DFT results

We ran DD-r2SCAN on Zr_Y in C-type yttrium(III) oxide (Y site with O coordination number 6 and average bond distance 2.28 Å, supercell moment 1 μB for charge 0, 0 μB for charge -1, metastable atomic arrangement for charge 0) and found that its mass-weighted displacement ΔQ between the charge states (0/-1) is 3.13 amu^½ Å and its largest displacement of an atom between the charge states (0/-1) is 0.30 Å.
When P_Se in rhombohedral bismuth triselenide (substitutional on Wyckoff letter c (multiplicity 6), bismuth coordination number 3, mean neighbour distance 2.85 Å) is calculated with r2SCAN+rVV10 with HSE06 band edges (remark: spin-orbit coupling matters here, and is left out; a charge may not be stable; an unsure finite-size correction; this method missed its lab check), the transition level above valence band (+5/-1) is 0.16 eV and the transition level below conduction band (+5/-1) is 0.65 eV.
When the Vac_O–Li_Ga center in β-gallia [C2/m] (CN(Ga site) = 4 O at 1.84 Å on average, CN(O site) = 3 Ga at 1.91 Å on average, total moment 1 μ_B in the +1 charge state and 0 μ_B in the 0 charge state) is calculated with HSE06 hybrid DFT (remark: the carrier changes its orbital on the way; such barriers missed their lab check, and real ones can be far lower), the classical capture barrier from the configuration-coordinate curves (electron capture at charge +1) is 0.56 eV and the Marcus capture barrier (electron capture at charge +1) is 0.85 eV.
When the reaction ZrCl* → Zr* + Cl* on Al-terminated D023-ZrAl3(110) is calculated with harmonic transition-state theory on RPBE//rev-vdW-DF2, the log10 of the forward rate constant in s⁻¹ (200 °C) is -1.9, the log10 of the forward rate constant in s⁻¹ (300 °C) is 0.6, the log10 of the forward rate constant in s⁻¹ (400 °C) is 2.4 and the log10 of the backward rate constant in s⁻¹ (300 °C, per site at unit coverages) is 8.7.
We ran rev-vdW-DF2 on the band of the symmetric C-H stretch of CH3 bonded to N (2 modes per cell) at the reacting site after the step SiMe3(NMe2) → SiMe3* + NMe2* on bare Cu(110) (1.1 nm² cell) (remark: the product may have lower forms) and found that its mean length of the stretching bonds is 1.107 Å.
We ran HSE06 on r2SCAN+rVV10 geometries on polar o-Hf0.5Zr0.5O2 with 3.12% of the cations replaced by Zn and 1.56% of the O sites left vacant as compensation ((001) film with εxx = εyy = +2% in the film plane, one Zr16Hf15ZnO63 SQS supercell, homogeneous reversal, former spacer layers carrying the polarization afterwards and former polar layers acting as spacers) and found that its theoretical band gap (at the transition state) is 5.10 eV.
When the reaction HI* → H* + I* on Ru(0001) precovered with 1.9 chd per nm² (1.59 nm² cell, chd: 1,3-cyclohexadiene) is calculated with r2SCAN+rVV10//rev-vdW-DF2 (remark: the same calculation in rev-vdW-DF2 missed its lab check on clean surfaces' barriers; the clean surface's value is doubtful; the saddle is mainly another motion than the bond's breaking; the clean surface's cell may differ in width), the energy of the transition state less that on the clean surface, both relative to the gas is 0.20 eV.
When a vacancy of As next to interstitial H in zinc-blende GaAs [F-43m] (net spin 0 μB at charge +2 and 1 μB at charge +1, in a metastable form at charge +1) is calculated with DD-r2SCAN (remark: one charge is never the lowest (negative U); other motions may carry the capture; such barriers missed their lab check, and real ones can be far lower), the Marcus capture barrier (electron capture at charge +2) is 0.01 eV.
We ran PBEsol on rescaled r2SCAN geometries on a free-standing 1.43 nm thick (11-20) film of Cu2Al3 [P-3m1] (7 atomic layers, 300 K, current along [1-100]) (remark: not checked against measurements) and found that its ballistic conductance per width is 9.13 G₀/nm, its ballistic conductance per cross-sectional area is 0.493 ×10¹⁵ S/m², its ratio to the bulk's ballistic conductance per area is 0.834 and its ratio to the bulk's conductivity (at the same constant relaxation time) is 0.646.
We ran GGA-PBEsol on Cl substituting for Al at the Σ3 (111)[1-10] symmetric tilt grain boundary in RhAl with the CsCl structure (0.61 nm² per solute atom) (remark: not checked against measurements) and found that its segregation energy from a substitutional site in bulk RhAl (negative if bound) (most stable site) is -1.19 eV.
When wurtzite AlN alloyed with Sr and Si at 4.17% and 4.17% of the cation sites, respectively (relaxed lattice parameters and positions (zero stress), one Al44Sr2Si2N48 SQS, no configurational averaging) is calculated with HSE06 on r2SCAN+rVV10 geometries (remark: this method missed its lab check), the theoretical band gap (counting any defect levels) is 4.68 eV.
When hydrogen loss from adsorbed SiH3N(CH3)2 (SiH3N(CH3)2* → SiH2N(CH3)2* + H*) on the Ni/Si-terminated NiSi(010) slab with bulk axes b < a < c is calculated with r2SCAN+rVV10//rev-vdW-DF2 (remark: the same calculation in rev-vdW-DF2 missed its lab check), the activation barrier from the adsorbed reactant is 0.04 eV and the energy of the transition state relative to the gas-phase reactant is -2.01 eV.
When MeOH adsorbed on fluorinated bixbyite In2O3(111), with 10.1 F per nm² (coverage 0.56 per nm², intact) is calculated with rev-vdW-DF2//r2SCAN+rVV10 (remark: not checked against measurements; one of several forms of this termination), the adsorption energy (negative if bound) is -1.20 eV.
When the reaction Co(iPr-amd)2(g) + SiH3CH3(g) → CoSi(s) + 4 CH3CCH(g) + 2 CH3CN(g) + 1/2 C2H4(g) + 8 H2(g) + N2(g) (iPr-amd: N,N'-diisopropylacetamidinate) is calculated with r2SCAN+rVV10//rev-vdW-DF2 (remark: this method missed its lab check, putting depositions too far uphill), the electronic reaction energy is 14.16 eV, the reaction free energy with each gas at 1 bar (200 °C) is 2.67 eV, the reaction free energy with each gas at 1 bar (300 °C) is 0.70 eV and the reaction free energy with each gas at 1 bar (400 °C) is -1.27 eV.
We ran RPBE//r2SCAN+rVV10 on the reaction O-H* + O-La(OH)2* → (O)2La(OH)* + H2O (condensation; following O-H* + LaCp3 → O-La(C5H5)2* + CpH and then O-La(C5H5)2* + H2O → O-La(C5H5)(OH)* + CpH and then O-La(C5H5)(OH)* + H2O → O-La(OH)2* + CpH; the grafted La is bonded to two O and three OH of the surface) on OH-functionalized amorphous SiO2 (4.1 groups/nm²) (periodic cell with a 1.45 nm² cross section) (remark: not checked against measurements; one patch of a glass that a learned potential made; other bonds change too) and found that its activation barrier (from the start of the path) is 0.08 eV, its reverse barrier (from the adsorbed products) is 0.29 eV and its overall barrier (largest rise from any state to a later one, desorption included) is 0.60 eV.
We ran r2SCAN+rVV10 on a C atom (bonded to 3 H and C; C-C 1.52 Å) of intact adsorbed Hf(OEt)4 on clean Mo(110) surface (adsorbate coverage of 0.65 per nm²) and found that its bond length C-H is 1.09 Å and its height above the adsorbate-free surface's top heavy atom is 4.1 Å.
When the Vac_O–Ti_Hf center in ferroelectric orthorhombic hafnium dioxide (charge +1, spin 1/2, on the O site with 4 Hf at a mean 2.18 Å, about C1 symmetry, nucleus: O with 1 Ti at 1.91 Å and 2 Hf at 2.12 to 2.13 Å, 1.91 Å from the atom with the most spin) is calculated with DD-PBE0 on HSE06 geometries (remark: the electron may be partly the host's own), the isotropic ¹⁷O hyperfine coupling a is 4.27 MHz, the axial ¹⁷O hyperfine coupling b (A∥ = a + 2b) is -0.81 MHz, the quadrupole coupling eQVzz/h of ¹⁷O is 1.59 MHz and the net spin on the atom (in its Voronoi cell) is -0.002 electrons.
When the reaction Hf(NH3)I2* → Hf(NH2)(HI)I* on Hf/N-terminated HfN(100) is calculated with r2SCAN+rVV10//rev-vdW-DF2 (remark: this method puts whole depositions too far uphill), the reaction energy (each species adsorbed separately) is 1.43 eV.
We ran GGA-PBEsol on Ta solute atom at the [1-10]-axis Σ3 symmetric tilt CSL boundary on the (111) plane of bcc W (Γ = 1/0.70 atoms/nm²) (remark: only its sign in r2SCAN was checked against measurements) and found that its Rice-Wang change in the work of separation per solute atom (negative if embrittling) (solute at its most stable site on either fracture surface) is 0.00 eV.
When the N_O–Ga_Hf center in ordered Hf0.5Zr0.5O2 [Pc] (polar orthorhombic phase, Hf and Zr in alternate (001) planes, charge +1, spin 1/2, on the O site with 2 Hf and 1 Zr at a mean 2.11 Å, about C1 symmetry, nucleus: O with 1 N at 1.38 Å, 1 Hf at 2.14 Å and 1 Zr at 2.31 Å, 1.38 Å from the atom with the most spin) is calculated with r2SCAN on HSE06 geometries, the quadrupole coupling eQVzz/h of ¹⁷O is -11.9 MHz and the net spin on the atom (in its Voronoi cell) is 0.123 electrons.
When interstitial N near the interface of SiO2 on Si(001) (model 2) (1.3 Å into the Si from interface 1, bonded to 3 Si at charge +1, bonded to 3 Si at charge -1) is calculated with TASK (remark: one site in one model; a metastable level in HSE06; includes a wider rearrangement of the stack; the defect moves or rebonds away from this site; the same calculation in HSE06 missed its lab check), the transition level above valence band of Si (+1/0) is 0.54 eV and the transition level above valence band of Si (0/-1) is 0.52 eV.
We ran LAK on r2SCAN geometries on an O atom (bonded to 4 Zn; 3.78 Å from the defect) at interstitial H (charge +1; as a hydroxyl; nearest metals Zn at 2.2 Å, Ga at 2.5 Å, Zn at 2.5 Å, Zn at 2.9 Å and Ga at 3.0 Å) in amorphous Ga-Zn-O with Ga:Zn = 1:2 (remark: such values missed their lab check; a learned potential made the glass) and found that its quadrupole coupling C_Q of ¹⁷O is 2.37 MHz.
We ran harmonic transition-state theory on rev-vdW-DF2 on acac* + H2O2* → Hacac* + OOH* on Co(0001) (Hacac: acetylacetone (enol), acac: acetylacetonate) (remark: this method missed its lab check on barriers; only an estimate, as no saddle converged; a reactant or product has no intact minimum; further bonds break past the saddle) and found that its log10 of the forward rate constant in s⁻¹ (200 °C, per site at unit coverages) is 6.0, its log10 of the forward rate constant in s⁻¹ (300 °C, per site at unit coverages) is 6.9 and its log10 of the forward rate constant in s⁻¹ (400 °C, per site at unit coverages) is 7.6.
When a B atom (bonded to 4 H and B; one of 2 alike) of intact adsorbed B2H6 on bare cubic TaN(100), distorted (coverage 0.65 per nm²) is calculated with r2SCAN+rVV10 (remark: the thin slab distorts; the surface is metastable, as it has a lower form; at best metastable, as a reacted form is lower), the shortest bond length B-H is 1.18 Å, the longest bond length B-H is 1.33 Å, the bond length B-B is 1.75 Å and the height above the adsorbate-free surface's top heavy atom is 2.2 Å.
When the metal atom (of those within 4 Å) whose 1s level changes most at an O vacancy (charge +2) in amorphous indium gallium zinc oxide with an atomic ratio of In:Ga:Zn = 2:1:2 is calculated with r2SCAN meta-GGA (remark: such values missed their lab check, which had only other elements; a learned potential made the glass; some sites include a lasting rearrangement of the glass), the size of the quadrupole coupling C_Q of ¹¹⁵In (mean over 15 sites where that is In) is 318 MHz, the size of the quadrupole coupling C_Q of ¹¹⁵In (lowest of 15 sites where that is In) is 135 MHz, the size of the quadrupole coupling C_Q of ¹¹⁵In (highest of 15 sites where that is In) is 635 MHz, the scatter (1σ) of the size of the quadrupole coupling C_Q of ¹¹⁵In (over 15 sites where that is In) is 118 MHz, the size of the quadrupole coupling C_Q of ¹¹⁵In (mean over the 6 sites where it's bonded to 4 O) is 385 MHz and the size of the quadrupole coupling C_Q of ¹¹⁵In (mean over the 6 sites where it's bonded to 5 O) is 294 MHz.
We ran ωB97M-V/SMD//B3LYP-D4 on Si-Br bond cleavage in Si(SiH3)3-Br (cluster model of halogen-etched Si) by aqueous OH⁻ (3 additional explicit water molecules, 1 M etchant, direct pathway without adduct formation) (remark: this method missed its lab check; rough, as its top isn't a saddle) and found that its gas-phase electronic part of the Gibbs energy barrier at 25 °C is -68.8 kJ/mol, its continuum solvation part of the Gibbs energy barrier at 25 °C is 42.2 kJ/mol, its zero-point part of the Gibbs energy barrier at 25 °C is 5.6 kJ/mol, its thermal enthalpy part of the Gibbs energy barrier at 25 °C is 1.0 kJ/mol and its entropic (-TΔS) part of the Gibbs energy barrier at 25 °C is 50.7 kJ/mol.
We ran RPBE on r2SCAN geometries on the recoil ejection of AlH from the surface of H-modified Al(111) (1.2 H nm⁻² added to the bare surface) (kick along the outward normal to the group AlH as a whole, which has 9 Al-Al and 2 H-Al bonds to the surface and whose Al lies 0.86 Å below the highest atom, 0.83 nm² cell at 0 K) (remark: the same calculation in r2SCAN missed its lab check on differences between elements' cohesive energies) and found that its frozen-atom removal energy (to take neutral AlH far away with every atom frozen) is 2.83 eV.
When an O atom (bonded to 4 In; to 3 In without the defect; 2.86 Å from the defect) at interstitial H (charge -1; as H on metal; nearest metals In at 1.8 Å, In at 2.3 Å, In at 2.4 Å, In at 3.6 Å and In at 3.7 Å) in amorphous In-Zn-O with In:Zn = 5:1 is calculated with r2SCAN meta-GGA (remark: not checked against measurements; a learned potential made the glass; usually not the lowest form at this charge; includes a lasting rearrangement of the glass; without the cell's charged background, about 0.2 eV higher per unit of positive charge; with the core hole its sign may differ), the initial-state O 1s binding-energy shift (relative to its element's mean in the defect-free film) is 0.31 eV and the initial-state O 1s binding-energy shift (relative to the same atom without the defect) is 0.15 eV.
When KTaO3 [Pm-3m] (cubic perovskite structure, in tension along [110], other stresses relaxed) is calculated with r2SCAN meta-GGA (remark: run without spin, though a magnetic state lies lower at the highest stress; past the first instability in r2SCAN), the shortest K-O distance (among the unstrained crystal's neighbours, at the highest stress) is 2.69 Å, the longest K-O distance (among the unstrained crystal's neighbours, at the highest stress) is 3.88 Å, the shortest Ta-O distance (among the unstrained crystal's neighbours, at the highest stress) is 1.94 Å and the longest Ta-O distance (among the unstrained crystal's neighbours, at the highest stress) is 2.36 Å.
We ran r2SCAN-D4//ωB97X-D3(BJ) on the gas-phase dissociative electron attachment e⁻ + SiCpH3 → SiCpH2⁻ + H (remark: not checked against measurements) and found that its thermochemical threshold energy at 0 K is 2.21 eV.
We ran HSE06 hybrid DFT on a V_O complex with 2 N replacing 2 neighboring O, near the a-HfO2/a-Al2O3 interface (d_int = 0.1 Å (in a-Al2O3, from interface #1)) (remark: one site in one model) and found that its net spin moment (charge state +5) is 1 μB and its largest Hirshfeld spin of one atom, on N (charge state +5) is 0.63 μB.
When an intermediate of the gas-phase ligand exchange Ni(acac)2 + AlH(CH3)2 → NiH(acac) + Al(acac)(CH3)2 (triplet, with both the old and the new bonds; acac: acetylacetonate) is calculated with PW6B95-D3(BJ)//ωB97X-D3(BJ) (remark: not checked against measurements; a ground state's spin is unsure), the enthalpy at 298 K relative to the separated reactants is -150.9 kJ/mol.